First-principles data

reduced-density amorphous InGaZnO4 (ρ = 5.24 g cm⁻³), Zn atom (bonded to 4 O; 3.74 Å from the defect) at an O vacancy holding one H (charge +1; as H on metal; the missing O was bonded to 1 In, 1 Ga and 1 Zn; nearest metals In at 2.1 Å, Zn at 2.4 Å, Ga at 3.3 Å, In at 3.5 Å and Zn at 3.7 Å) by DFT-r2SCAN (remark: not checked against measurements; a learned potential made the glass; includes a lasting rearrangement of the glass; without the cell's charged background, about 0.2 eV higher per unit of positive charge; with the core hole its sign may differ) => initial-state chemical shift of the Zn 1s binding energy from its mean in the defect-free film 0.09 eV, initial-state chemical shift of the Zn 1s XPS binding energy from the same atom's defect-free value -0.31 eV